{"formula": "Ir(111), with a quarter layer of O in fcc hollows (2×2)", "case": "surface Ir atom (bonded to 9 Ir, and to O of the adsorbate; 1.2 Å below the adsorbate-free surface's top heavy atom) beside intact adsorbed AlMe2(OiPr), coverage 0.98 per nm²", "xc": "r²SCAN on r²SCAN+rVV10 geometries", "remark": "at best metastable, as a reacted form is lower", "ground-state Bader charge of Ir [e]": 0.19, "q_Bader(Ir) with the core hole (hole charge included) [e]": 0.02}